Computed values

r2SCAN meta-GGA run on CaCuSn in P6₃/mmc, hexagonal finished: elastic shear modulus = 28 GPa, Young's modulus = 71 GPa
r2SCAN+rVV10 run on BaSrAu2As2 in Pnnm finished: elastic shear modulus = 37 GPa, Young's modulus = 92 GPa
r2SCAN+U run on Mg₃Pd₅Ti₃O₁₉ in P1̄, triclinic finished: elastic shear modulus = 89 GPa, Young's modulus = 231 GPa
r2SCAN meta-GGA run on NaV3S6 in P-1 finished: elastic shear modulus = 20 GPa, Young's modulus = 48 GPa